Calculated properties

Compound & Space group & Method & Result \\
\hline
GaIn$_3$Ba & Cmcm & r²SCAN & electron occupation of the 4s subshell per gallium atom 1.1; occupied Ga 4s band centre relative to E$_F$ -6.60 eV; electron occupation of the 4p subshell per gallium atom 2.4; occupied Ga 4p band centre relative to E$_F$ -2.92 eV \\
Au8InGe2 & C2/m & r²SCAN & electron occupation of the 4s subshell per germanium atom 1.7; occupied Ge 4s band centre relative to E$_F$ -8.12 eV; electron occupation of the 4p subshell per germanium atom 2.7; occupied Ge 4p band centre relative to E$_F$ -4.18 eV \\
Rb$_2$ScI$_6$O$_{18}$ & R-3 & r²SCAN & electron occupation of the 4p subshell per rubidium atom 6.0; occupied Rb 4p band centre relative to E$_F$ -7.94 eV; electron occupation of the 3d subshell per scandium atom 1.2; occupied Sc 3d band centre relative to E$_F$ -3.03 eV; electron occupation of the 5p subshell per iodine atom 2.2; occupied I 5p band centre relative to E$_F$ -4.88 eV \\
AuZnKTe$_2$ & Cmme & r²SCAN+rVV10 & electron occupation of the 3p subshell per potassium atom 6.0; normalized first moment of the occupied K 3p projected density of states about the VBM -14.87 eV; electron occupation of the 3d subshell per zinc atom 10; normalized first moment of the occupied Zn 3d projected density of states about the VBM -7.23 eV; electron occupation of the 5d subshell per gold atom 9.8; normalized first moment of the occupied Au 5d projected density of states about the VBM -3.50 eV \\
TiSbS$_2$ & R-3m & r²SCAN & electron occupation of the 3p subshell per sulfur atom 4.6; occupied S 3p band centre relative to E$_F$ -4.11 eV \\
PaI$_4$Cl & I4/m & r²SCAN+rVV10 & electron occupation of the 6d subshell per protactinium atom 2.7; electron occupation of the 5f subshell per protactinium atom 1.7; normalized first moment of the occupied Pa 5f projected density of states about the VBM -1.08 eV; electron occupation of the 5p subshell per iodine atom 5.1; normalized first moment of the occupied I 5p projected density of states about the VBM -1.29 eV; electron occupation of the 3p subshell per chlorine atom 5.2 \\
ordered Ba$_{0.75}$Ca$_{0.25}$O & Amm2 & r²SCAN & electron occupation of the 5p subshell per barium atom 6.0; normalized first moment of the occupied Ba 5p projected density of states about the VBM -10.96 eV; electron occupation of the 2p subshell per oxygen atom 5.4; normalized first moment of the occupied O 2p projected density of states about the VBM -1.19 eV \\
CrMoO4F & P4/nmm & r²SCAN+U & electron occupation of the 3d subshell per chromium atom 3.9; normalized first moment of the occupied Cr 3d projected density of states about the VBM -2.47 eV; electron occupation of the 4d subshell per molybdenum atom 3.4; normalized first moment of the occupied Mo 4d projected density of states about the VBM -4.72 eV; electron occupation of the 2p subshell per oxygen atom 4.8; normalized first moment of the occupied O 2p projected density of states about the VBM -3.15 eV \\
CrTi2Te6 & P-3m1 & r²SCAN+rVV10 & electron occupation of the 3d subshell per chromium atom 5.0; occupied Cr 3d band centre relative to E$_F$ -1.88 eV; electron occupation of the 3d subshell per titanium atom 2.8; occupied Ti 3d band centre relative to E$_F$ -2.36 eV; electron occupation of the 5s subshell per tellurium atom 1.8; occupied Te 5s band centre relative to E$_F$ -11.12 eV \\
YZnGa2Al & I-4m2 & r²SCAN & electron occupation of the 4p subshell per gallium atom 2.7; occupied Ga 4p band centre relative to E$_F$ -3.73 eV; electron occupation of the 3p subshell per aluminum atom 2.3; occupied Al 3p band centre relative to E$_F$ -4.51 eV \\
Pd$_8$HfMg$_2$ & C2/m & r²SCAN & electron occupation of the 5d subshell per hafnium atom 2.6; occupied Hf 5d band centre relative to E$_F$ -3.36 eV; electron occupation of the 4d subshell per palladium atom 9.4; occupied Pd 4d band centre relative to E$_F$ -2.92 eV \\
ZnIr$_3$Y$_2$Si$_4$ & P-4m2 & r²SCAN & electron occupation of the 4d subshell per yttrium atom 2.2; occupied Y 4d band centre relative to E$_F$ -2.84 eV; electron occupation of the 5d subshell per iridium atom 8.2; occupied Ir 5d band centre relative to E$_F$ -3.38 eV; electron occupation of the 3d subshell per zinc atom 9.9; occupied Zn 3d band centre relative to E$_F$ -7.88 eV \\